Calculated properties

orthorhombic RuCuAl2 intermetallic (space group Cmmm) by MACE-MPA-0 (machine-learned potential) => formation energy from the elements -0.54 eV atom⁻¹